rev-vdW-DF2 predicts that Na2BaMgPNO8 in P3 (+3.6% uniaxial strain along [11-20]) has a mean electron mass of 0.57 m_e.

r²SCAN predicts that kyanite (Al2SiO5) in P-1 (ε_[001] = +1.5%, uniaxial) has a mean electron mass of 0.41 m_e.

r²SCAN predicts that a 2D form of Sb2SeTe2 (biaxial in-plane strain ε = +2.25%) has a mean electron mass of 0.12 m_e.

r²SCAN predicts that InGa3O6 in Cm (-3% biaxial strain in the (010) plane) has a mean electron mass of 0.24 m_e.